Simulation summary

According to r2SCAN+rVV10, ZrSnSe2 (R-3m, rhombohedral) has a N(EF) of 0.49 per eV per atom.